Calculated properties

| Crystal | Case | Theory | Remark | Result |
|---|---|---|---|---|
| SiH2CH3 adsorbed on Br-precovered (7.9 nm⁻²) Si-terminated TaSi2(10-12) | surface cell area 1.53 nm² | optB88-vdW//rev-vdW-DF2 | the same calculation in rev-vdW-DF2 missed its lab check on clean surfaces; the surface itself rearranges; the layer rearranges into a higher form than its reference, and a lower one may exist; the layer has a lower arrangement that the search missed; may include a further rebuilding of the surface | formation energy E_f with respect to gaseous CH4, SiH4 and H2 0.42 eV; change in adsorbate binding energy from the clean surface (positive = weakened, negative = strengthened) 1.04 eV |
| AlH(CH3) adsorbate on the Al termination of RuAl(100) with an existing PF3 adlayer (1.9 PF3 nm⁻²) | surface cell area 1.07 nm² | RPBE//rev-vdW-DF2 | the same calculation in rev-vdW-DF2 missed its lab check on clean surfaces | energy of formation from Al(s) and CH4(g) 0.26 eV; change in adsorbate binding energy from the clean surface (positive = weakened, negative = strengthened) -0.28 eV |
| an O vacancy in amorphous In-Sn oxide (In:Sn = 9:1) | mean over 5 sites with 3 In + 1 Sn around the O site, Fermi level at the conduction band minimum, against ½O2 | HSE | a learned potential made the glass; not checked against measurements | formation energy of the defect in the +2 charge state 2.10 eV |
| CH3NC(CH3)NCH surface species on a NiAl(100) slab with aluminum termination | - | optB88-vdW//rev-vdW-DF2 | the same calculation in rev-vdW-DF2 missed its lab check | formation energy E_f with respect to gaseous CH4, NH3 and H2 2.66 eV |
| RhCl(CO) adsorbed on Rh(211) with an O precoverage of 15.0 nm⁻² | surface cell area 1.07 nm² | optB88-vdW//rev-vdW-DF2 | the same calculation in rev-vdW-DF2 missed its lab check on clean surfaces; the surface itself rearranges; the layer rearranges into a higher form than its reference, and a lower one may exist; the search may have missed a lower arrangement of the layer | formation energy w.r.t. Rh(s) + CH4(g) + H2O(g) + HCl(g) + H2(g) 0.96 eV |
| HfHCp(NH) adsorbed on Hf/N-terminated HfN(100) | - | r²SCAN+rVV10//rev-vdW-DF2 | the same calculation in rev-vdW-DF2 missed its lab check | E_f (vs. Hf(s), CH4(g), NH3(g), H2(g)) 2.10 eV |
| oxygen vacancy in amorphous In–Sn–Zn–O (In:Sn:Zn = 3:1:2) | mean over sites, Fermi level at the conduction band minimum, against ½O2 | DD-PBE0 | a learned potential made the glass; not checked against measurements; some of its traps are shallow in r2SCAN, and may ionise in a larger cell; at some sites another trap is over 1 eV lower | formation energy of the defect in the 0 charge state 3.18 eV |
| incoming B atom adsorbed on Ir(111) with 21.3 B per nm² already on the surface | surface cell area 1.03 nm² | optB88-vdW//rev-vdW-DF2 | the same calculation in rev-vdW-DF2 missed its lab check on clean surfaces; the search may have missed a lower arrangement of the layer | E_f (vs. BH3(g), H2(g)) -0.83 eV; change in adsorbate binding energy from the clean surface (positive = weakened, negative = strengthened) 0.48 eV |
| interstitial H near the interface of SiO2 on relaxed Si0.25Ge0.75(001) | 1.0 Å into the amorphous SiO2 from interface 2, bonded to 1 Ge + 1 Si at charge +1, bonded to 1 Si at charge -1, Fermi level at the VBM of Si0.25Ge0.75, against H2 molecules | r²SCAN | one site in one model; not checked against measurements | formation energy, charge state +1 1.11 eV; formation energy, charge state 0 1.44 eV |
| NH2NH adsorbed on Ru(0001) precovered with 1.3 hfac per nm² | 1.59 nm² cell, hfac: hexafluoroacetylacetonate | rev-vdW-DF2 | this method missed its lab check on clean surfaces | E_f (vs. NH3(g), H2(g)) -0.40 eV |
| CHCC adsorbed on the mixed aluminum/cobalt-terminated (110) face of CoAl already covered with 6.6 oxygen atoms per square nanometer | surface cell area 0.91 nm² | rev-vdW-DF2 | this method missed its lab check on clean surfaces | E_f (vs. CH4(g), H2(g)) 4.17 eV; change in adsorbate binding energy from the clean surface (positive = weakened, negative = strengthened) -0.22 eV |
| SiCH3 adsorbed on Ni-terminated δ-Ni2Si(100) (axes b < a < c) precovered with 2.9 PF3 per nm² | 1.05 nm² cell | optB88-vdW//rev-vdW-DF2 | the same calculation in rev-vdW-DF2 missed its lab check on clean surfaces | formation energy E_f with respect to gaseous CH4, SiH4 and H2 -0.60 eV; change in adsorbate binding energy from the clean surface (positive = weakened, negative = strengthened) 0.02 eV |
| a C vacancy near the interface of nitrided SiO2 on the polar faces of 4H-SiC | 0.8 Å into the 4H-SiC from interface 2, the C face, (000-1), of 4H-SiC against nitrided SiO2, at a site bonded to 1 O + 3 Si, Fermi level at the VBM of 4H-SiC, against graphite | HISS | one site in one model; not checked against measurements | formation energy, charge state +1 -0.28 eV; formation energy, charge state 0 0.74 eV; formation energy, charge state -1 4.49 eV; formation energy, charge state -2 8.39 eV |
| CH adsorbed on C-precovered (11.1 nm⁻²) Si-terminated Mo3Si(110) | surface cell area 1.35 nm² | r²SCAN+rVV10//rev-vdW-DF2 | the same calculation in rev-vdW-DF2 missed its lab check on clean surfaces; the surface itself rearranges; the layer rearranges into a lower form than its reference; an adsorbed state may be short-lived; may include a further rebuilding of the surface | E_f (vs. CH4(g), H2(g)) 1.10 eV; change in adsorbate binding energy from the clean surface (positive = weakened, negative = strengthened) -0.37 eV |
| CH3N(CH3)CH2CH2NCH3 surface species on a Ni2Al3(10-11) slab with aluminum termination | - | RPBE//rev-vdW-DF2 | the same calculation in rev-vdW-DF2 missed its lab check | formation energy E_f with respect to gaseous CH4, NH3 and H2 5.23 eV |
| SiH2CH3 adsorbed on Si-terminated CoSi2(111) precovered with 1.3 iPr-amd per nm² | 1.49 nm² cell, iPr-amd: N,N'-diisopropylacetamidinate | RPBE//rev-vdW-DF2 | the same calculation in rev-vdW-DF2 missed its lab check on clean surfaces | formation energy E_f with respect to gaseous CH4, SiH4 and H2 0.95 eV |